First-principles data

Q: What does HSE06+D3(BJ) give for C8H10P2 in P21/c (remark: doubtful)?
A: The directionally averaged hole effective mass (harmonic mean) is 3.409 m_e.

Task: estimate the PET-OMAD-S (machine-learned potential) result for PbZn2Se2Te in No. 71.
Answer: enthalpy of formation -0.32 eV atom⁻¹

Q: What does PBEsol give for NaLiBa2Nb4O12 in No. 139?
A: The atomic volume is 12.9 Å^3/atom.

Q: What does BLYP give for Ba2IrAuIn4 in No. 38?
A: The DOS within ~0.2 eV of EF is 0.533 states/eV per atom.

Q: What does PBEsol give for FeZn2Ag in No. 123 (remark: without LO-TO splitting)?
A: The ω_max(Γ) is 251 cm^-1.

Task: estimate the r2SCAN+D3(BJ) result for Pd4In3Sn3 in No. 2 (remark: doubtful: it includes the strain energy of another functional's geometry).
Answer: energy relative to the ordered P2/c structure 1.092 meV atom⁻¹

Task: estimate the r2SCAN result for InAl2B2As5 in No. 160.
Answer: atomic volume 20.2 Å^3/atom

Q: What does r2SCAN give for NiIr2Si2 in No. 164?
A: The lowest ω_opt(Γ) (< 0 if imaginary) is 115.3 cm^-1.

Task: estimate the B3LYP result for CI4 in I-42m.
Answer: theoretical minimum vertical band gap 2.388 eV

Task: estimate the MACE-MPA-0 (machine-learned potential) result for Sc3CoIn2 in No. 123 (under 5 GPa pressure).
Answer: atomic volume 19.0 Å^3/atom

Q: What does r2SCAN-L give for TaNb6WC4 in No. 156 ((0001) in-plane biaxial strain of -1%)?
A: The DOS within ~0.4 eV of EF is 0.410 states/eV per atom.

Task: estimate the SevenNet-0 (machine-learned potential) result for PtNi7 in No. 187 (+0.5% [11-20] uniaxial strain).
Answer: energy relative to the unstrained structure 0.170 meV atom⁻¹ and uniaxial tensile stress (negative in compression) 0.940 GPa